{"compound": "Cu3 P1 S4", "space_group": "P-43m, No. 215", "system": "neutral antisite S on the Cu sublattice (SCu), 32-atom host supercell", "method": "r2SCAN", "electronic density of states near the Fermi level (within about 0.4 eV) [states/eV per atom]": 0.289}
{"compound": "Li2 Mn1 Se4 Zr1", "space_group": "P2/m, No. 10", "method": "r2SCAN", "remark": "not the ground state", "electronic density of states near the Fermi level (within about 0.4 eV) [states/eV per atom]": 0.101, "near-EF spin polarization [%]": 58.49, "largest single-site spin moment (m_max) [Bohr magnetons]": 4.511}
{"compound": "β1-Cu3Al", "method": "LDA (VWN)", "electronic density of states near the Fermi level (within about 0.4 eV) [states/eV per atom]": 0.273}
{"compound": "Ag1 Co1 Cu5", "space_group": "P1, No. 1", "system": "Fe-on-Cu substitution (FeCu) (next to 1 Ag, 1 Co and 10 Cu), 1 of 20 replaced", "method": "r2SCAN", "electronic density of states near the Fermi level (within about 0.4 eV) [states/eV per atom]": 0.400, "near-EF spin polarization [%]": -12.06, "M_tot per cell [Bohr magnetons]": 3.127, "largest single-site spin moment (m_max) [Bohr magnetons]": 3.116}
{"compound": "YLuSi2", "space_group": "Pm", "method": "BLYP", "electronic density of states near the Fermi level (within about 0.4 eV) [states/eV per atom]": 0.531}
{"compound": "Pt1 S1 Se2 Y4", "space_group": "P2/m, No. 10", "system": "La-on-Y substitution (LaY) (next to 2 Pt, 1 S and 3 Se), 1 of 16 replaced", "method": "rev-vdW-DF2", "electronic density of states near the Fermi level (within about 0.4 eV) [states/eV per atom]": 0.553}
{"compound": "S8 Sc6 Zr1", "space_group": "Fm-3m, No. 225", "method": "HSE06", "electronic density of states near the Fermi level (within about 0.4 eV) [states/eV per atom]": 0.426}
{"compound": "Hf3 S4 Te2", "space_group": "P3m1, No. 156", "system": "Ta-on-Hf substitution (TaHf) (site 2 of 3), 1 of 12 replaced", "method": "r²SCAN+D3(BJ)-ATM", "electronic density of states near the Fermi level (within about 0.4 eV) [states/eV per atom]": 0.267}
{"compound": "hexagonal ZrO", "space_group": "P-62m, No. 189", "system": "Sb-on-Zr substitution (SbZr) (6-fold site), x_Sb = 16.7%", "method": "MN12-L", "electronic density of states near the Fermi level (within about 0.4 eV) [states/eV per atom]": 0.256}
{"compound": "Al1 Cr6 P1", "space_group": "Pm-3, No. 200", "system": "Se-on-P substitution (SeP), 1 of 4 replaced", "method": "optB88-vdW+U", "electronic density of states near the Fermi level (within about 0.4 eV) [states/eV per atom]": 0.700}
{"compound": "AlB2-type MgB2", "system": "Y-on-Mg substitution (YMg), 1 of 8 replaced", "method": "r²SCAN+SOC", "electronic density of states near the Fermi level (within about 0.4 eV) [states/eV per atom]": 0.193}
{"compound": "Mn1 Nb1 Ru2", "space_group": "P4/mmm, No. 123", "method": "r²SCAN+rVV10", "electronic density of states near the Fermi level (within about 0.4 eV) [states/eV per atom]": 0.521, "near-EF spin polarization [%]": 56.24, "largest single-site spin moment (m_max) [Bohr magnetons]": 3.765}